Simulation summary

alpha-quartz SiO2 (space group P3221), C on Si's site next to Hf on Si's site, charge +1, spin 1/2, about C1 symmetry; DFT-HSE06; spin population summed over all C atoms 0.00 electrons; spin population summed over all Hf atoms 0.00 electrons; spin population summed over all O atoms 1.01 electrons; spin population summed over all Si atoms -0.01 electrons
3C-silicon carbide (space group F-43m), carbon-on-silicon antisite defect paired with a nitrogen dopant on a carbon site, 3C, charge state 0, S = 1/2, approx. C_3v symmetry; DFT-HSE06; spin population summed over all C atoms 0.59 electrons; spin population summed over all N atoms 0.02 electrons; spin population summed over all Si atoms 0.40 electrons
ferroelectric orthorhombic hafnium oxide, carbon dopant on an oxygen site paired with a hydrogen interstitial defect, net charge 0, electron spin 1/2, host O site with 3 bonds to Hf averaging 2.10 Å, symmetry close to C1; DD-PBE0 on HSE06 geometries (remark: this charge is never the stable one; the electron may be partly the host's own); spin population summed over all C atoms 0.65 electrons; spin population summed over all H atoms 0.06 electrons; spin population summed over all Hf atoms 0.11 electrons; spin population summed over all O atoms 0.18 electrons
beta-Si3N4 (space group P63/m), C on N's site next to Si on N's site, charge +1, spin 1/2, on the N site with 3 Si at a mean 1.73 Å and the N site with 3 Si at a mean 1.73 Å, about C1 symmetry; r²SCAN on HSE06 geometries (remark: this charge is never the stable one); spin population summed over all C atoms 0.00 electrons; spin population summed over all N atoms 0.42 electrons; spin population summed over all Si atoms 0.58 electrons
C (space group Fd-3m), Nb on C's site, charge -1, spin 1, about Td symmetry; DFT-HSE06; spin population summed over all C atoms 0.74 electrons; spin population summed over all Nb atoms 1.25 electrons
sinoite (disilicon dinitride oxide), carbon dopant on a nitrogen site paired with a nitrogen-on-oxygen antisite defect, +1 charge state, S = 1/2, symmetry close to C1; DFT-HSE06; spin population summed over all C atoms 0.28 electrons; spin population summed over all N atoms 0.57 electrons; spin population summed over all O atoms 0.01 electrons; spin population summed over all Si atoms 0.14 electrons
indium phosphide, carbon dopant on a phosphorus site paired with a phosphorus-on-indium antisite defect, charge state 0, total spin 1/2, point group approx. Cs; DD-PBE0 on HSE06 geometries; spin population summed over all C atoms 0.05 electrons; spin population summed over all In atoms 0.20 electrons; spin population summed over all P atoms 0.74 electrons
monoclinic gallium oxide, carbon dopant on an oxygen site paired with a calcium dopant on a gallium site, spin-1/2 center with net charge 0 and roughly C1 symmetry, on the oxygen site surrounded by 3 Ga at 1.91 Å on average and the gallium site surrounded by 6 O at 2.00 Å on average; DFT-HSE06; spin population summed over all C atoms 0.71 electrons; spin population summed over all Ca atoms 0.04 electrons; spin population summed over all Ga atoms 0.03 electrons; spin population summed over all O atoms 0.21 electrons
ordered Hf0.5Zr0.5O2 (space group Pc), carbon dopant on an oxygen site paired with an yttrium dopant on a hafnium site, polar o-phase, (001) planes stacked Hf/Zr/Hf/Zr, q = 0, spin state S = 1/2, O site with a first shell of 2 Hf + 2 Zr at d_avg = 2.19 Å, local symmetry ~C1; DFT-HSE06 (remark: this charge is never the stable one); spin population summed over all C atoms 0.66 electrons; spin population summed over all Hf atoms 0.07 electrons; spin population summed over all O atoms 0.23 electrons; spin population summed over all Y atoms 0.03 electrons; spin population summed over all Zr atoms 0.01 electrons